{"formula": "CaRu₂Si₂", "sg": "I4/mmm, no. 139", "xc": "r2SCAN", "formation energy from the elements [eV/atom]": -0.8}
{"formula": "Sc₂Mg₃Cd₃", "sg": "R3m, no. 160", "xc": "PBEsol", "formation energy from the elements [eV/atom]": -0.2}
{"formula": "SrMnSn", "sg": "P4/nmm, no. 129", "xc": "r2SCAN+rVV10", "formation energy from the elements [eV/atom]": -0.6}
{"formula": "CdSb2Po2Br4", "sg": "P3m1", "xc": "HSE06+D3", "formation energy from the elements [eV/atom]": -0.5}
{"formula": "Mo₅Re₂Os", "sg": "Pmm2, no. 25", "xc": "r2SCAN", "formation energy from the elements [eV/atom]": 0.0}
{"formula": "3R-ZnIn₂S₄", "xc": "optB86b-vdW", "formation energy from the elements [eV/atom]": -0.6}
{"formula": "K₅Nb₄SbO₁₅", "sg": "Cm, no. 8", "xc": "r2SCAN", "formation energy from the elements [eV/atom]": -2.6}
{"formula": "Li₂BiInS₄", "sg": "C2/c, no. 15", "xc": "r2SCAN", "formation energy from the elements [eV/atom]": -0.9}